DFT results

crystal & space group & case & method & result \\
\hline
Ag4 Au5 & I4/mmm & neutral silver interstitial, 27-atom supercell & LDA & average DOS within approximately ±0.4 eV of the Fermi level 0.294 states/eV per atom \\
In1 Mg1 N1 Sc2 & P4/mmm & neutral indium on the scandium site, 30-atom supercell & r2SCAN & average DOS within approximately ±0.4 eV of the Fermi level 0.218 states/eV per atom \\
Ta1 W2 & P6$_{3}$/mmc & - & PBEsol & average DOS within approximately ±0.4 eV of the Fermi level 0.841 states/eV per atom; G$_{Hill}$ 83.13 GPa; VRH Young's modulus 226.1 GPa; C11 408.3 GPa; C12 200.6 GPa; C13 209.2 GPa \\
ZrFe6P4 & P-6m2 & neutral Fe vacancy (12-fold site), 33-atom cell & PBEsol & average DOS within approximately ±0.4 eV of the Fermi level 0.793 states/eV per atom \\